Calculated properties

SrAg2S2 (P-3m1, trigonal) was studied in HSE06, where its calculated least direct gap equals 1.85 eV and its calculated band gap with spin-orbit coupling equals 1.84 eV.
SrCI (C2/m, monoclinic) was studied in HSE06, where its calculated least direct gap equals 3.92 eV, its calculated band gap with spin-orbit coupling equals 3.47 eV and its calculated least direct gap with spin-orbit coupling equals 3.67 eV.
Within HSE06, FrRbNaSb (P-3m1, trigonal) is found to have a calculated least direct gap of 0.78 eV, a calculated band gap with spin-orbit coupling of 0.60 eV and a calculated least direct gap with spin-orbit coupling of 0.60 eV.
Within HSE06, C18H22N4O8 (P-1, triclinic) is found to have a calculated least direct gap of 2.79 eV and a calculated band gap with spin-orbit coupling of 2.77 eV.
Within HSE06, Na3Cr3TiSe8 (R-3m) is found to have a calculated least direct gap of 1.20 eV.
Within HSE06, NaFe3O5 (Pnnm, orthorhombic) is found to have a calculated least direct gap of 2.48 eV.
Ba2NpAmO6 (Fm-3m, cubic) was studied in r2SCAN, where its calculated least direct gap equals 0.34 eV and its calculated band gap with spin-orbit coupling equals 0.00 eV.
Within GW (G0W0@r²SCAN), Pb5I2F8 (R3m, rhombohedral) is found to have a calculated least direct gap of 5.12 eV, a quasiparticle weight at valence top of 0.79, a quasiparticle weight at conduction bottom of 0.82, a calculated band gap with spin-orbit coupling of 3.81 eV and a calculated least direct gap with spin-orbit coupling of 4.47 eV.
Within HSE06, K2CuCr2O8·2H2O (P-1, triclinic) is found to have a calculated least direct gap of 3.81 eV.
Within HSE06, C6H8Mn3O10P2 (P2_1/c, monoclinic) is found to have a calculated least direct gap of 4.70 eV.
Within HSE06, CuMnTe4O10 (P4_2/nbc, tetragonal) is found to have a calculated least direct gap of 3.33 eV and a calculated band gap with spin-orbit coupling of 3.33 eV.
Within HSE06, Ca2GaTcO6 (P21/c) is found to have a calculated least direct gap of 1.39 eV.